compound  space group  case  functional  remark  result
NiZn4  Im-3m  -  PET-OMat-S (machine-learned potential)  without LO-TO splitting  maximum zone-center phonon frequency (no LO-TO splitting) 291 cm-1
Ga2SeS  P3m1  P3m1 order with 17% unlike pairs  PET-OMat-S+D3(BJ) (machine-learned potential)  -  total energy with respect to the P-6m2 configuration with 33% unlike-atom pairs -0.115 meV/atom
Mg2CdZnS4  I-42m  +1.2% biaxial strain in the (001) plane  PBE  -  strain energy per atom 1.087 meV/atom; mean in-plane stress (negative in compression) 0.676 GPa
GeSn2N4  P21/m  +2% uniaxial strain along [001]  PBEsol  doubtful  hole effective mass (harmonic mean over directions) 3.619 m_0
CdMg5Te6  C2, monoclinic  +2% uniaxial strain along [010]  HSE06@PBE  -  computed smallest valence-to-conduction band gap at the same k-point 1.776 eV
Sr2HfTiO6  P4/mmm  +3% uniaxial strain along [100]  PBE  -  effective mass of electrons 0.63 m_0
CuBiO2  Pnma, orthorhombic  -  MACE-MPA-0 (machine-learned potential)  without LO-TO splitting  maximum zone-center phonon frequency (no LO-TO splitting) 419 cm-1
AlBN2  R3m  +2% biaxial strain in the (0001) plane, other dimensions held  HSE06@PBE  -  computed smallest valence-to-conduction band gap at the same k-point 5.382 eV